{"compound": "CuAu-I ordered In0.5Ga0.5As", "system": "Ru-for-Ga substitution, net spin 0 μB at charge +1 and 1 μB at charge 0", "method": "HISS", "remark": "such values missed their lab check", "energy released on relaxing charge state +1 from the equilibrium geometry of charge state 0 to its own [eV]": 0.24, "Huang–Rhys S of the final charge state +1 after a vertical transition at the geometry of charge state 0": 18, "accepting-mode phonon energy ħΩ for charge state +1, along the +1/0 configuration coordinate [meV]": 13, "energy released on relaxing charge state 0 from the equilibrium geometry of charge state +1 to its own [eV]": 0.23, "Huang–Rhys S of the final charge state 0 after a vertical transition at the geometry of charge state +1": 17, "accepting-mode phonon energy ħΩ for charge state 0, along the +1/0 configuration coordinate [meV]": 13}
{"compound": "Ba/Ta-codoped ZrO2 in the antipolar Pbca phase, 6.25 cation% Ba and 12.5 cation% Ta", "system": "stress-free, one quasi-random Zr26Ta4Ba2O64 cell", "method": "HSE06 on r2SCAN+rVV10 geometries", "remark": "not checked against measurements", "top of the occupied states relative to that of the polar Pca2_1 phase, anion-aligned [eV]": 0.05, "CBM position referenced to the CBM of the polar Pca21 phase, using anion alignment [eV]": -0.14}
{"compound": "ordered Hf0.5Zr0.5O2", "space_group": "#7", "system": "defect pair of an Al-for-Hf substitution and a Ga-for-Hf substitution, polar orthorhombic phase, Hf and Zr in alternate (001) planes, charge -1, spin 1/2, about C1 symmetry, nucleus: Zr with 7 O at 2.02 to 2.31 Å, 2.22 Å from the atom with the most spin", "method": "PBEsol on HSE06 geometries", "remark": "this charge is never the stable one; the isotropic part lacks core polarization", "b(⁹¹Zr) (axial hf coupling, A∥ = a + 2b) [MHz]": -0.55}
{"compound": "β-Ga2O3", "space_group": "#12", "system": "defect pair of a C-for-O substitution and a Sn-for-Ga substitution, in its lowest form at each charge", "method": "DD-r2SCAN", "remark": "not checked against measurements", "algebraically smallest eigenvalue of Pij, the elastic dipole tensor, in the +1 charge state with EF at the valence-band edge (positive if the crystal expands) [eV]": 0.8, "median eigenvalue of Pij for q = +1 and EF = Ev (positive = lattice expansion) [eV]": 17.2, "most positive principal value of the elastic dipole tensor for charge state +1, Fermi level pinned at the VBM (positive for an expansive defect) [eV]": 19.2}
{"compound": "freestanding (001)-oriented tetragonal HfO2 (P42/nmc) thin film with a thickness of 6 cation layers", "system": "indexed on a 3.6 × 3.6 × 5.2 Å cell, with 1 × (O replaced by 2 F) on each face per 25 Å² cell", "method": "LDA on r2SCAN+rVV10 geometries", "remark": "not checked against measurements; the film left that phase as it relaxed, and what it became depends on the search", "surface excess energy per unit area, averaged over the top and bottom surfaces and referenced to the crystal and free HF and H2O at 0 K [J m-2]": -0.289, "E_form referenced to monoclinic P21/c bulk and free molecular HF and H2O at 0 K [meV per cation]": 38.1}
{"compound": "ScAl", "space_group": "#221", "system": "Ru impurity, rich limits set by the pure elements or spontaneous vacancies, ignoring other compounds", "method": "RPBE on r2SCAN geometries", "remark": "the same calculation in r2SCAN missed its lab check; this route is in doubt", "activation energy for Al-vacancy-mediated diffusion at equilibrium under Sc-rich conditions, referenced to the most stable site [eV]": 2.80, "Al-rich equilibrium activation enthalpy of diffusion via V_Al, with its most stable site as the zero of energy [eV]": 3.66}
{"compound": "silver in place of an zirconium atom in amorphous Ni50Zr50", "system": "mean over sites", "method": "RPBE on r2SCAN geometries", "remark": "the same calculation in r2SCAN missed its lab check; a learned potential made the glass; only 1 site gave a value; sites were chosen for an easy hop of the host's atom", "vacancy-assisted diffusion activation energy measured from the Zr self-diffusion value (difference of migration barriers, less the binding to the vacancy) [eV]": 0.31}
{"compound": "(10-10) face of bare ruthenium", "system": "ordered monolayer of the thiol C4H10S (R-SH → RS* + ½ H2, R = butyl)", "method": "rev-vdW-DF2", "remark": "not checked against measurements; a small difference, which magnifies errors", "incremental reaction energy per added molecule (3.49 → 4.36 nm⁻², negative if exothermic) [eV]": -2.8}
{"compound": "C₃≡Si• defect near the nitrided SiO2/4H-SiC interface on the (0001) and (000-1) faces", "system": "0.7 Å into the 4H-SiC from interface 1, the Si face, (0001), of 4H-SiC against nitrided SiO2, total charge 0, reaction: Si-F + H2O → Si-OH + HF", "method": "HSE06 + transition-state theory with a kT/h prefactor", "remark": "one path at one site in one model; an end point may not be fully relaxed; not checked against measurements", "log10(k_rev/s⁻¹) with zero-point energy correction at 125 °C": -6.1, "log10(k_rev/s⁻¹) with zero-point energy correction at 400 °C": 1.9}
{"compound": "zircon (ZrSiO4)", "system": "Pd interstitial defect", "method": "HSE06 hybrid DFT", "nearest-neighbour Pd–O distance, charge state +4 [Å]": 1.96, "nearest-neighbour Pd–O distance, charge state +3 [Å]": 1.94, "nearest-neighbour Pd–O distance, charge state +2 [Å]": 1.94, "nearest-neighbour Pd–O distance, charge state +1 [Å]": 2.03, "nearest-neighbour Pd–O distance, charge state 0 [Å]": 2.06, "nearest-neighbour Pd–Si distance, charge state -2 [Å]": 2.22}
{"compound": "otherwise H-covered Ge(001)-2×1", "system": "reaction Br* + H* → HBr(g) (recombinative desorption) at facing atoms of two dimer rows (Ge-Br and Ge-H), 2.56 nm² cell", "method": "r2SCAN+rVV10", "remark": "its electronic state is in doubt", "ZPE(separated products) − ZPE(initial state) [eV]": -0.06}
{"compound": "monolayer MoS2 capped with amorphous HfO2", "system": "O atom (bonded to 1 H at 0.97 Å and 2 Hf at 2.10 to 2.17 Å; bonded to the added H; 1.1 Å into the amorphous HfO2 from the interface) at Cl on S's site with added H (charge +1; spin moment 1 μB; 0.6 Å into the monolayer MoS2 from the interface) in a stack", "method": "PBEsol ΔSCF on HSE06+D3(BJ) geometries", "remark": "atoms' shifts narrowly missed their lab check; one small model of the interface; the mean of any spin-split line", "O 1s chemical shift relative to the same atom in the absence of the defect [eV]": 2.41}
{"compound": "monoclinic ZrO2", "space_group": "#14", "system": "defect pair of a F-for-O substitution and a Ti-for-Zr substitution, charge 0, spin 1/2, on the O site with 3 Zr at a mean 2.09 Å, about C1 symmetry, nucleus: O with 3 Zr at 2.15 to 2.27 Å and 1 Ti at 2.16 Å, 2.16 Å from the atom with the most spin", "method": "PBEsol on HSE06 geometries", "isotropic hyperfine interaction with the oxygen-17 nucleus [MHz]": 2.73, "anisotropic part b of the ¹⁷O hyperfine interaction (A∥ = a_iso + 2b) [MHz]": -1.67, "¹⁷O quadrupole coupling constant [MHz]": -0.88, "spin-up minus spin-down electron count in the atom's Voronoi cell [electrons]": 0.010}
{"compound": "AlAs (F-43m) at a substitutional Si doping level of 3.4×10²⁰ cm⁻³ (Al-site dopant fraction x = 1.56%)", "system": "periodic array of neutral dopants, at the undoped r2SCAN lattice, no spin-orbit coupling", "method": "r2SCAN meta-GGA", "remark": "not checked against measurements", "relative band velocity at EF (doped/undoped, with the dopant-array band-folding correction)": 0.95, "band-unfolding weight on the Fermi surface [%]": 91, "relative Si weight in the band's Fermi-surface states [%]": 6.4, "fraction of the band on the replaced host atom prior to doping, at the Fermi surface [%]": 0.9}
{"compound": "a-InGaO (In:Ga = 1:2)", "system": "O atom (neighbours Ga at 1.79 Å (which has 4 O), Ga at 1.83 Å (4 O), In at 2.08 Å (5 O)), defect-free, quenched sample 7, 1 eV broadening, energy scale calibrated to ZnO's measured peak", "method": "r2SCAN with half a core hole", "remark": "not checked against measurements; a learned potential made the glass", "O K-edge absorption cross section at the 1st of 4 peaks [Mb]": 1.01, "O K-edge XAS peak cross-section (peak 2 of 4) [Mb]": 1.05, "O K-edge XANES intensity at the top of peak 3 of 4 (as a cross section) [Mb]": 1.02, "O K-edge XAS intensity at the top of peak 4 of 4 (as a cross section) [Mb]": 0.52}
{"compound": "hydroxylated alpha-phase Al2O3 (0001) with 15.3 × 10¹⁴ bridging OH groups per cm²", "system": "N atom (in C12H29N3Ta; bonded to 2 C and Ta; one of 2 alike) of the adsorbed product of the step O-H* + Ta(NtBu)(NEt2)3 → O-Ta(NtBu)(NEt2)2* + HNEt2, coverage 0.73 per nm²", "method": "r2SCAN+rVV10", "remark": "the product may have lower forms", "d_min(N–C) [Å]": 1.46, "length of the longest nitrogen–carbon bond [Å]": 1.47, "N-Ta bond distance [Å]": 2.07, "z coordinate relative to the highest non-hydrogen atom of the slab without adsorbate [Å]": 2.8}
{"compound": "bare Si(111), with adatoms and rest atoms (2×2)", "system": "one impact of a neutral 25 eV Ar atom, incident along the normal, on a line that passes 1.28 Å from Si 1.3 Å below the top and 1.35 Å from Si 1.8 Å below the top, slab at 0 K, depths below the host's highest atom, negative above it", "method": "r2SCAN molecular dynamics", "remark": "one trajectory, not a mean", "total kinetic energy of the slab atoms after 1.2 fs [eV]": 0.00, "total kinetic energy of the slab atoms after 7.1 fs [eV]": 0.00, "total kinetic energy of the slab atoms after 13 fs [eV]": 0.01, "total kinetic energy of the slab atoms after 19.2 fs [eV]": 0.08, "total kinetic energy of the slab atoms after 25.9 fs [eV]": 1.16, "total kinetic energy of the slab atoms after 27.4 fs [eV]": 1.85}
{"compound": "InMe3 adsorbed on AlN(10-10), with one OH on each top Al and one H on each top N", "system": "coverage 1.08 per nm², intact", "method": "r2SCAN+rVV10", "remark": "the surface is metastable, as it has a lower form", "E_def,surf [eV]": 0.21, "deformation energy of the adsorbate [eV]": 0.10, "E_int between the deformed adsorbate and surface [eV]": -1.33, "dispersion component of the adsorption energy from the nonlocal correlation functional [eV]": -0.36}
{"compound": "interstitial H in amorphous In-Ti oxide (In:Ti = 5:1)", "system": "mean over samples", "method": "r2SCAN + transition-state theory", "remark": "a learned potential made the glass; the activation energy is too high, to judge by measurements on In-Ga-Zn oxides", "log₁₀(D / cm² s⁻¹) at 100 °C for EF = E_CBM, including trapping at q = -1": -18.2, "log₁₀(D / cm² s⁻¹) at 200 °C for EF = E_CBM, including trapping at q = -1": -14.7, "log₁₀(D / cm² s⁻¹) at 300 °C for EF = E_CBM, including trapping at q = -1": -12.3, "log₁₀(D / cm² s⁻¹) at 400 °C for EF = E_CBM, including trapping at q = -1": -10.7}
{"compound": "β-Si3N4(0001) with 6.0 NH2 and 6.0 NH per nm²", "system": "band of the antisymmetric Si-Cl stretch of Cl bonded to Si (mixed with the symmetric Si-N stretch of NH bonded to two Si; 2 modes per cell) at the reacting site after the step N-H* + SiCl4 → N-SiCl3* + HCl, 1.5 nm² cell", "method": "rev-vdW-DF2", "remark": "the product may have lower forms", "average interatomic distance in the bonds that stretch [Å]": 2.065}
{"compound": "gaseous GaF3(NHMe2)", "system": "name: (dimethylamine)trifluorogallium", "method": "G0W0@ωB97X-D3(BJ)//ωB97X-D3(BJ)", "binding energy of occupied level 1, counted from the highest, with levels of like energy grouped [eV]": 12.4}
{"compound": "transition state of the gas-phase protolysis Ir(CH2CHCHCH2)Cp + HCl → Ir(CH2CHCHCH2)Cl + CpH", "system": "singlet path", "method": "ωB97X-D3(BJ)", "interatomic distance R(H-C) of the incipient bond [Å]": 1.58, "Mayer's bond order for the nascent hydrogen-carbon bond": 0.27}
{"compound": "InP", "space_group": "F-43m", "system": "recoiling P atom, bonded to 4 In, 144-atom cell at 0 K, kicked about 3° off [100], 52° from pointing at a bonded neighbour, on a line that passes 1.9 Å from the In atom 4.5 Å ahead, one trajectory after a recoil of 10.9 eV", "method": "r2SCAN meta-GGA", "remark": "not checked against measurements", "stored defect energy after relaxation [eV]": 5.86}
{"compound": "Mo-site Al at the symmetric tilt grain boundary with (114) boundary plane and [1-10] tilt axis in C11b MoSi2", "system": "substituting on the most open Mo site, one solute atom per 0.81 nm²", "method": "r2SCAN meta-GGA", "remark": "not checked against measurements", "segregation energy E_seg (zero: solute substituting in bulk MoSi2, negative: bound) [eV]": -1.44}